crystal  theory  remark  result
a single Cu adatom on W(110) with Cu in a quarter of its top layer  r²SCAN+rVV10  the added element's arrangement is assumed  distance to the nearest Cu atom (at its lowest site) 2.33 Å; height above the clean surface's outermost atom (at its lowest site) 1.66 Å; Bader charge (at its lowest site) -0.22 e; magnitude of its Hirshfeld spin moment (at its lowest site) 0.00 μB
individual Mo adatom on Cu(110) at +1.5% (tensile) in-plane biaxial strain  r²SCAN+rVV10  -  distance to the nearest Cu atom (at the easiest hop's saddle) 2.46 Å; height above the clean surface's outermost atom (at the easiest hop's saddle) 1.34 Å; Bader charge (at the easiest hop's saddle) 0.41 e; magnitude of its Hirshfeld spin moment (at the easiest hop's saddle) 3.71 μB
single Mo adatom on one pseudomorphic layer of Cu grown on Ir(111)  r²SCAN+rVV10  the added element's arrangement is assumed  distance to the nearest Cu atom (at the easiest hop's saddle) 2.44 Å; height above the clean surface's outermost atom (at the easiest hop's saddle) 1.37 Å; Bader charge (at the easiest hop's saddle) 0.46 e; magnitude of its Hirshfeld spin moment (at the easiest hop's saddle) 3.48 μB
Mo/Cu(2 ML)/Co(0001) (single adatom, pseudomorphic film)  RPBE  the added element's arrangement is assumed  distance to the nearest Cu atom (at its lowest site) 2.56 Å; height above the clean surface's outermost atom (at its lowest site) 2.06 Å; Bader charge (at its lowest site) 0.39 e; magnitude of its Hirshfeld spin moment (at its lowest site) 3.96 μB